Ta3Ru4Cu [Pmmm], +1% uniaxial strain along [001] by r2SCAN => electronic DOS in a window of about ±0.2 eV centered on the Fermi energy 0.291 states/eV per atom, elastic strain energy 1.097 meV/atom, σ (uniaxial, tension positive) 2.545 GPa
FeAu<sub>2</sub>In<sub>2</sub> [P-3m1] by PBEsol => electronic DOS in a window of about ±0.2 eV centered on the Fermi energy 0.740 states/eV per atom, spin polarization P close to the Fermi level -66.82 %, maximum local spin moment 2.956 μB